Calculations on ilmenite-type ZnSiO3 [R-3] (ε_[0001] = +1.2%, uniaxial) with hybrid DFT (HSE06) yield a calculated min. direct gap of 5.982 eV, an orientationally averaged effective hole mass (harmonic average) of 1.927 m₀, a strain-induced change in total energy of 1.064 meV atom⁻¹ and a σ (uniaxial, tension positive) of 3.430 GPa.